First-principles data

compound  space group  case  observed  functional  result
ScCu4Cd  F-43m  -  -  DFT (LDA)  average volume per atom 13.6 Å³ per atom
ilmenite-type CaSnO3  -  uniaxial strain ε = -3% along [11-20]  -  r2SCAN+D3(BJ)-ATM  strain energy 6.248 meV/atom; uniaxial stress (+ tensile, − compressive) -4.824 GPa
MnAl  Cmcm  -  MnAl (τ, P4/mmm): ordered moment 1.94 μB (for Mn)  PBEsol+SOC  near-Fermi-level density of states (DOS, window half-width ≈ 0.2 eV) 0.570 states/eV per atom; maximum local spin moment 2.697 Bohr magnetons; largest absolute orbital contribution to an atom's magnetic moment 0.019 Bohr magnetons
LaLu3O6  Pmn2_1  -  -  DFT (PBEsol)  static dielectric constant 26.1